First-principles data

Task: estimate the r²SCAN+D3(BJ)-ATM result for a 2D sheet of Sn2GeS2Se4 (space group #12) (1L).
Answer: electron affinity (EA) 5.5 eV

Task: estimate the AM05 result for the SrHOCl (11-20) surface (space group #186) (d_slab = 8.2 Å).
Answer: electron affinity (EA) 0.8 eV

Task: estimate the HSE06 result for the CaSn2Te3 (11-20) surface (space group #164) (d_slab = 11.1 Å).
Answer: electron affinity (EA) 3.6 eV

Task: estimate the HSEsol result for the (110) surface of SnGe2Se2Te (space group Cmc21) (5.7 Å film).
Answer: electron affinity (EA) 3.4 eV

Q: What does r²SCAN+rVV10 give for the SiSn (100) surface (space group #53) (H-capped slab of thickness 8.3 Å)?
A: The electron affinity (EA) is 3.7 eV.

Q: What does r²SCAN+D3(BJ) give for a sheet of VTe2H (space group R3m) (2 layers)?
A: The electron affinity (EA) is 4.1 eV.

Task: estimate the WC result for the (100) surface of K2MgGeS4 (space group I-42m) (7.6 Å film).
Answer: electron affinity (EA) 3.3 eV

Q: What does r²SCAN give for the Ga4AlAs3Sb2 (11-20) surface (space group #160) (d_slab = 8.3 Å)?
A: The electron affinity (EA) is 4.0 eV.

Q: What does HSEsol give for the (001) surface of B-Ta2O5 (space group C2/c) (8.0 Å film)?
A: The electron affinity (EA) is 5.1 eV.
When Ta2O5 (phase not stated) is measured, the electron affinity is 3.3 eV.

Task: estimate the LDA result for the HgZnTe2 (100) surface (space group #31) (d_slab = 6.6 Å).
Answer: electron affinity (EA) 4.0 eV

Q: What does HSE06 give for the B4P2AsSb (11-20) surface (space group #160) (d_slab = 6.7 Å)?
A: The electron affinity (EA) is 4.6 eV.

Task: estimate the PBEsol result for Se at the S position (SeS) in a sheet of YSI (1 out of 12).
Answer: electron affinity (EA) 3.9 eV